Simulation summary

crystal  case  method  remark  result
amorphous SiO2 (OH/Si = 1/6, modeled as Si36O75H6)  reaction Si-OH + CH3OH → Si-OCH3 + H2O of one molecule with one Si-OH bond, at a representative 1.61 Å Si–O bond, with the attacked Si coordinated by 4 O, and the leaving O by 1 H and 1 Si at 123° to that bond  r²SCAN+rVV10  the glass is a bond-switching model; other bonds change too  ZPE(pre-reaction complex) − ZPE(free molecule) − ZPE(empty glass) 0.11 eV
single Mn adatom on 1L h-BN  -  r²SCAN+rVV10  this method missed its lab check on metal adatoms  Eb of the adatom relative to the free atom (negative = bound) -0.166 eV